Simulation summary

* AlNbO4 in I41md: DFT-r2SCAN E_form -3.0 eV per atom
* monoclinic BiScSe3 in P21/m, #11: GW (G0W0 from r2SCAN) theoretical direct gap E_g^dir 2.12 eV, Z_VBM 0.76, renormalisation factor Z at the conduction-band minimum 0.77, theoretical band-gap energy (incl. SOC) 1.22 eV, theoretical minimum direct band gap with spin-orbit coupling 1.72 eV